Calculated properties

Calculations on the reaction OH(surface) + HF(g) → F(surface) + H2O(g) on half-OH, half-H terminated Ge(100)-(2×1) surface (one of each per dimer, every OH on the same side of the row) with F in place of 3.1 OH per nm² (1.28 nm² supercell) with r2SCAN+rVV10 (remark: this method missed its lab check on metals) yield an average ΔE of reaction over the coverage range from zero to the present coverage of -0.29 eV and an average reaction energy from 2.3 per nm² to this coverage of -0.32 eV.

Calculations on the reaction N(g) → N(surface) on initially clean Al(100) after adsorption of 6.3 N atoms per nm² (1.27 nm² supercell) with rev-vdW-DF2//r2SCAN+rVV10 (remark: r2SCAN+rVV10 missed its lab check; a rebuilt layer, which a real surface needn't reach) yield an average ΔE of reaction over the coverage range from zero to the present coverage of -7.04 eV.